* MgBrAt in C2/m: PET-MAD-S 1.6+D3(BJ) (machine-learned potential) VRH shear modulus G 9.89 GPa, Hill Young's modulus EH 24.70 GPa, polycrystalline Poisson's ratio ν (Hill average) 0.249